tetragonal GeNiO4Zn (#91); r²SCAN+U; electron density-of-states effective mass: 0.30 m_e; conduction-band effective DOS at 300 K: 4.1e+18 per cm³; splitting between the lowest CB and the next like-spin CB: 1.59 eV; effective hole mass: 5.9 m_e; hole DOS effective mass: 9.4 m_e; NV (300 K): 7.3e+20 per cm³
monoclinic FN3O2S (#9); r²SCAN+rVV10; electron density-of-states effective mass: 16 m_e; conduction-band effective DOS at 300 K: 1.5e+21 per cm³; energy offset of the second conduction band from the first: 0.00 eV; effective hole mass: 10 m_e; hole DOS effective mass: 11 m_e; NV (300 K): 9.1e+20 per cm³
Cs3V4O8(TeO3)2Cl (Pnnm); r²SCAN+U; electron density-of-states effective mass: 11 m_e; conduction-band effective DOS at 300 K: 9e+20 per cm³; splitting between the lowest CB and the next like-spin CB: 0.00 eV; effective hole mass: 20 m_e; hole DOS effective mass: 17 m_e; NV (300 K): 1.7e+21 per cm³
monoclinic BaNNb3O7 (#8); r2SCAN; electron density-of-states effective mass: 1.8 m_e; conduction-band effective DOS at 300 K: 6e+19 per cm³; energy offset of the second conduction band from the first: 0.27 eV; effective hole mass: 2.4 m_e; hole DOS effective mass: 6.0 m_e; NV (300 K): 3.7e+20 per cm³
orthorhombic Ca2O7Ta2 (#36); r2SCAN; electron density-of-states effective mass: 0.92 m_e; conduction-band effective DOS at 300 K: 2.2e+19 per cm³; energy offset of the second conduction band from the first: 0.33 eV; effective hole mass: 3.0 m_e; hole DOS effective mass: 4.7 m_e; NV (300 K): 2.6e+20 per cm³
orthorhombic Ca6N5Ru (#63); r2SCAN; electron density-of-states effective mass: 7.9 m_e; conduction-band effective DOS at 300 K: 5.6e+20 per cm³; splitting between the lowest CB and the next like-spin CB: 0.09 eV; effective hole mass: 15 m_e; hole DOS effective mass: 13 m_e; NV (300 K): 1.1e+21 per cm³
trigonal CoTaTe2 (#156); r²SCAN+rVV10; electron density-of-states effective mass: 3.9 m_e; conduction-band effective DOS at 300 K: 1.9e+20 per cm³; energy offset of the second conduction band from the first: 1.16 eV; effective hole mass: 1.3 m_e; hole DOS effective mass: 2.6 m_e; NV (300 K): 1e+20 per cm³
trigonal MnO6SeSr (#149); r²SCAN+U; electron density-of-states effective mass: 2.3 m_e; conduction-band effective DOS at 300 K: 8.8e+19 per cm³; splitting between the lowest CB and the next like-spin CB: 0.13 eV; effective hole mass: 17 m_e; hole DOS effective mass: 11 m_e; NV (300 K): 9.5e+20 per cm³
tetragonal EuK2O12P4 (#82); r2SCAN; electron density-of-states effective mass: 0.35 m_e; conduction-band effective DOS at 300 K: 5.3e+18 per cm³; splitting between the lowest CB and the next like-spin CB: 1.41 eV; energy separation to the opposite-spin conduction band minimum: 0.06 eV; hole DOS effective mass: 34 m_e; NV (300 K): 4.9e+21 per cm³
triclinic HKO10P3Y (#2); r2SCAN; electron density-of-states effective mass: 0.54 m_e; conduction-band effective DOS at 300 K: 1e+19 per cm³; energy offset of the second conduction band from the first: 0.58 eV; effective hole mass: 6.9 m_e; hole DOS effective mass: 5.5 m_e; NV (300 K): 3.3e+20 per cm³
tetragonal AlCsF4 (#140); r2SCAN; electron density-of-states effective mass: 0.48 m_e; conduction-band effective DOS at 300 K: 8.4e+18 per cm³; energy offset of the second conduction band from the first: 1.42 eV; effective hole mass: 21 m_e; hole DOS effective mass: 18 m_e; NV (300 K): 1.9e+21 per cm³
orthorhombic B3BiO6 (#29); r2SCAN; electron density-of-states effective mass: 2.5 m_e; conduction-band effective DOS at 300 K: 1e+20 per cm³; energy offset of the second conduction band from the first: 0.00 eV; effective hole mass: 1.9 m_e; hole DOS effective mass: 5.3 m_e; NV (300 K): 3.1e+20 per cm³
trigonal Ba3H4S5 (#164); r²SCAN+rVV10; electron density-of-states effective mass: 2.1 m_e; conduction-band effective DOS at 300 K: 7.8e+19 per cm³; energy offset of the second conduction band from the first: 0.52 eV; effective hole mass: 2.7 m_e; hole DOS effective mass: 3.9 m_e; NV (300 K): 2e+20 per cm³
rhombohedral F3Na3O3Te (#146); r2SCAN; electron density-of-states effective mass: 0.71 m_e; conduction-band effective DOS at 300 K: 1.5e+19 per cm³; energy offset of the second conduction band from the first: 3.91 eV; effective hole mass: 13 m_e; hole DOS effective mass: 26 m_e; NV (300 K): 3.4e+21 per cm³
orthorhombic Al2O5Pb (#63); r2SCAN; electron density-of-states effective mass: 0.40 m_e; conduction-band effective DOS at 300 K: 6.4e+18 per cm³; energy offset of the second conduction band from the first: 1.21 eV; effective hole mass: 1.8 m_e; hole DOS effective mass: 7.4 m_e; NV (300 K): 5.1e+20 per cm³
tetragonal Br5Fr2Mn (#107); r²SCAN+U+rVV10; electron density-of-states effective mass: 3.2 m_e; conduction-band effective DOS at 300 K: 1.5e+20 per cm³; splitting between the lowest CB and the next like-spin CB: 4.07 eV; energy separation to the opposite-spin conduction band minimum: 2.78 eV; effective hole mass: 1.7 m_e; hole DOS effective mass: 1.1 m_e
orthorhombic O4SiZn2 (#62); r2SCAN; electron density-of-states effective mass: 0.34 m_e; conduction-band effective DOS at 300 K: 5.1e+18 per cm³; energy offset of the second conduction band from the first: 1.77 eV; effective hole mass: 2.7 m_e; hole DOS effective mass: 8.1 m_e; NV (300 K): 5.8e+20 per cm³
triclinic C15H15N3O2S (#2); r²SCAN+rVV10; electron density-of-states effective mass: 7.4 m_e; conduction-band effective DOS at 300 K: 5e+20 per cm³; energy offset of the second conduction band from the first: 0.00 eV; effective hole mass: 3.3 m_e; hole DOS effective mass: 3.8 m_e; NV (300 K): 1.8e+20 per cm³
TbTm3(PO4)4 (Cm); r2SCAN; electron density-of-states effective mass: 3.5 m_e; conduction-band effective DOS at 300 K: 1.6e+20 per cm³; energy offset of the second conduction band from the first: 0.09 eV; effective hole mass: 3.1 m_e; hole DOS effective mass: 4.1 m_e; NV (300 K): 2.1e+20 per cm³
monoclinic BiCrF5 (#15); r²SCAN+U; electron density-of-states effective mass: 3.6 m_e; conduction-band effective DOS at 300 K: 1.7e+20 per cm³; splitting between the lowest CB and the next like-spin CB: 0.08 eV; effective hole mass: 12 m_e; hole DOS effective mass: 11 m_e; NV (300 K): 8.9e+20 per cm³
monoclinic KN2O6Rb (#15); r2SCAN; electron density-of-states effective mass: 2.6 m_e; conduction-band effective DOS at 300 K: 1.1e+20 per cm³; energy offset of the second conduction band from the first: 0.26 eV; effective hole mass: 7.0 m_e; hole DOS effective mass: 7.7 m_e; NV (300 K): 5.3e+20 per cm³
rhombohedral H6Na4Os (#167); r2SCAN; electron density-of-states effective mass: 1.1 m_e; conduction-band effective DOS at 300 K: 3.1e+19 per cm³; energy offset of the second conduction band from the first: 0.00 eV; effective hole mass: 9.3 m_e; hole DOS effective mass: 20 m_e; NV (300 K): 2.2e+21 per cm³
trigonal Cl6KNaTh (#163); r²SCAN+rVV10; electron density-of-states effective mass: 38 m_e; conduction-band effective DOS at 300 K: 5.9e+21 per cm³; energy offset of the second conduction band from the first: 0.00 eV; effective hole mass: 16 m_e; hole DOS effective mass: 23 m_e; NV (300 K): 2.8e+21 per cm³
Rb2Pb2Te2Se (C2/m); r²SCAN+rVV10; electron density-of-states effective mass: 0.98 m_e; conduction-band effective DOS at 300 K: 2.4e+19 per cm³; energy offset of the second conduction band from the first: 0.23 eV; effective hole mass: 0.52 m_e; hole DOS effective mass: 1.2 m_e; NV (300 K): 3.2e+19 per cm³